First-principles data

[ωB97M-V//r²SCAN+rVV10] hydrogen-covered silicon (001)-2×1 surface with its in-plane lattice parameter changed by +1.5%, reaction PH3(g) + H* → PH2* + H2(g) (exchange with a surface group; the two bonds swap partners) at a surface Si atom, 2.44 nm² surface cell (remark: not checked against measurements): adsorption energy before reaction (negative if bound) = -0.31 eV, reaction energy (from the separated reactants to the separated products) = -0.20 eV, reaction energy (from the separated reactants to the adsorbed products, before desorption) = -0.25 eV, desorption energy of the gaseous product = 0.05 eV
[HSE06-D3(BJ)//r²SCAN+rVV10] α-cristobalite SiO2(101) with 4.9 single silanols per nm², reaction O-Mo(NtBu)2(NMe2)* + H2O → O-Mo(NtBu)2(OH)* + HNMe2 (co-reactant's ligand exchange; following O-H* + Mo(NtBu)2(NMe2)2 → O-Mo(NtBu)2(NMe2)* + HNMe2; the grafted Mo is bonded to one O of the surface), 1.63 nm² cell (remark: not checked against measurements): adsorption energy before reaction (negative if bound) = -0.73 eV, reaction energy (from the separated reactants to the separated products) = 0.12 eV, reaction energy (from the separated reactants to the separated products, at the best site found) = 0.02 eV, reaction energy (from the separated reactants to the adsorbed products, before desorption) = -0.68 eV, desorption energy of the gaseous product = 0.80 eV